First-principles data

W2Mn3Fe (P63/mmc) | r2SCAN | maximum spin moment within an atomic sphere: 2.68 μB | min E(other magnetic orders) − min E(altermagnetic orders): -19 meV per magnetic atom
Zn$_2$FeZr$_3$ (P4/mmm) | r2SCAN | maximum spin moment within an atomic sphere: 1.77 μB
Ru$_5$Mn (P-62m) | r2SCAN | maximum spin moment within an atomic sphere: 3.09 μB
CrMnPt6 (P4/mmm) | r2SCAN | maximum spin moment within an atomic sphere: 4.11 μB